Computed values

Within r2SCAN+rVV10, the (110) surface of Y4PTe3 [Cmmm] (ending in half a plane of Te over Y) is found to have a work function Φ of 4.54 eV.

Within r2SCAN, the (1 0 0) face of T-phase Mg3Mn2Al18 (outermost layer 4 Al, subsurface Al) is found to have a work function Φ of 4.16 eV.

Within r2SCAN, the (130) surface of Ba3Pt2O7 [Cc] (ending in Ba over Ba3O2) is found to have a work function Φ of 2.78 eV.

Within r2SCAN, the (0001) face of Tb3Mn3Ga2Si [P-62m] (outermost layer Tb3Si, subsurface Mn3Ga2) is found to have a work function Φ of 3.40 eV.

The (10-10) face of Ti2GeC MAX phase [P6_3/mmc] (outermost layer Ge (out of Ti2Ge), subsurface 2 Ti (out of Ti2Ge) and 2 C) was studied in r2SCAN, where its work function Φ equals 4.05 eV.

Within r2SCAN, the (1 1 1) face of full-Heusler Ni2ZrSn (outermost layer a half-occupied layer of Sn, subsurface Ni) is found to have a work function Φ of 4.67 eV.

The (0 0 1) face of B19 WIr [Pmma] (outermost layer Ir, subsurface W) was studied in r2SCAN, where its work function Φ equals 5.11 eV.

Within r2SCAN, the (10-11) face of YIr3B2 [P6/mmm] (outermost layer Ir, subsurface B) is found to have a work function Φ of 4.51 eV.

Within r2SCAN, the (10-10) face of Ti3GaC2 MAX phase (outermost layer TiC, subsurface TiC) is found to have a work function Φ of 4.14 eV.

Within r2SCAN, the (1 1 0) face of B2 YIn [Pm-3m] (outermost layer YIn, subsurface YIn) is found to have a work function Φ of 3.67 eV.

The (1 1 0) face of Mn2CoSn3 [Cmmm] (outermost layer MnSn, subsurface Sn) was studied in r2SCAN, where its work function Φ equals 4.27 eV.

Within r2SCAN+rVV10, the (0001) face of ordered Hg0.5Cd0.5Te0.5S0.5 [R3m] (outermost layer Cd, subsurface S) is found to have a work function Φ of 3.20 eV.